DFT results

TPSS run on AuIn2Sn2Sb (space group R3m), +2.4% biaxial strain in the (0001) plane, other dimensions held finished: D(E) averaged from about 0.2 eV below to about 0.2 eV above EF = 0.434 states/eV per atom
PBE run on In2AlAs3 (space group I-4m2) finished: GH = 29.18 GPa, polycrystalline Young's modulus (Hill) = 74.17 GPa, elastic modulus C11 = 99.14 GPa, elastic modulus C12 = 22.70 GPa, elastic modulus C13 = 40.58 GPa, elastic modulus C33 = 79.32 GPa